DFT results

Hafnium-site barium next to hafnium-site barium in m-HfO2 (charge -1, spin 1/2, about C1 symmetry, nucleus: Hf with 7 O at 2.03 to 2.23 Å, 6.57 Å from the atom with the most spin) was studied in HSE (remark: this charge is never the stable one; the isotropic part lacks core polarization), where its principal ¹⁷⁷Hf hyperfine value (smallest in size) equals 2.66 MHz, its principal ¹⁷⁷Hf hyperfine value (middle in size) equals 2.71 MHz and its principal ¹⁷⁷Hf hyperfine value (largest in size) equals 3.35 MHz. an α-In2Se3-type monolayer of Al2Se3 in its polar form (the polar form is taken with its fourfold metal below and sixfold above, in an applied vertical field D/ε0, positive upward, atoms held fixed) was studied in HSE06 on r2SCAN+rVV10 geometries (remark: not checked against measurements), where its computed band gap at -2 V/nm equals 2.463 eV, its computed band gap at 0 V/nm equals 2.385 eV and its computed band gap at 2 V/nm equals 2.303 eV. The reaction H2O(g) + C2H5* → OH* + C2H6(g) (exchange with a surface group; the molecule's H atom bonds to the surface group's C atom, and the rest of the molecule stays on the surface) at a surface Al atom on otherwise clean AlN(11-20) (a neighbouring N bears H, 1.07 nm² cell) was studied in RPBE//r2SCAN+rVV10 (remark: not checked against measurements), where its reaction energy (from the separated reactants to the separated products) equals -1.70 eV. The reaction N-SiH2(NHtBu)* + H → N-SiH(NHtBu)* + H2 (hydrogen abstraction by a radical; following N-H* + SiH2(NHtBu)2 → N-SiH2(NHtBu)* + tBuNH2; the grafted Si is bonded to one NH of the surface) on β-Si3N4(0001) with 6.0 NH2 and 6.0 NH per nm² (1.50 nm² cell) was studied in rev-vdW-DF2//r2SCAN+rVV10 (remark: not checked against measurements), where its reaction energy (from the separated reactants to the separated products) equals -0.77 eV, its reaction energy (from the separated reactants to the separated products, at the best site found) equals -0.87 eV, its reaction energy (from the separated reactants to the adsorbed products, before desorption) equals -0.83 eV and its desorption energy of the gaseous product equals 0.06 eV. An O atom (bonded to 3 In; 3.62 Å from the defect) at an O vacancy with one H 3.8 Å away (charge -1; as H on metal; the missing O was bonded to 3 In; the metals nearest to the vacant site are In at 1.8 Å, In at 1.9 Å, In at 2.2 Å, In at 3.5 Å and In at 3.5 Å) in amorphous In2O3 was studied in r²SCAN (remark: such values missed their lab check; a learned potential made the glass; it may ionize in a larger cell; metals trap two of the electrons, and in HSE06 such forms are almost never as stable as charge +1; the sign means little, as η is near 1), where its quadrupole coupling C_Q of ¹⁷O equals 4.10 MHz and its field-gradient asymmetry η equals 0.97. Within LAK on r2SCAN geometries, an O atom (bonded to 2 Ga and 1 Zn at 1.82 to 1.90 Å) in a-InGaZnO (In:Ga:Zn = 1:4:1) (defect-free, quenched sample 4) (remark: such values missed their lab check; a learned potential made the glass) is found to have a quadrupole coupling C_Q of ¹⁷O of 4.97 MHz. Within r2SCAN+rVV10 on rev-vdW-DF2 geometries, an ordered monolayer of the phosphonic acid C12H27O3P (R-PO(OH)2 → RPO3H* + ½ H2, R = dodecyl) on clean (100) facet of TiC (remark: not checked against measurements; a small difference, which magnifies errors) is found to have a reaction energy per added molecule (on going from 3.06 to 3.57 per nm², negative if favourable) of -3.8 eV and a reaction energy per added molecule (on going from 3.57 to 4.29 per nm², negative if favourable) of -2.8 eV. Within r²SCAN, cleavage fracture on (11-20) planes in hexagonal TaN (space group P-62m, hexagonal) (ε-phase structure, cut between atomic planes 1.58 Å apart, with N outermost on one side and Ta on the other) (remark: not checked against measurements; r2SCAN probably overstates the clean faces' magnetism) is found to have a rigid work of separation (both faces together, unrelaxed) of 6.51 J/m², a peak traction (in rigid separation) of 56.2 GPa, an opening at the peak traction of 0.5 Å and a rigid work of separation per broken bond of 2.13 eV.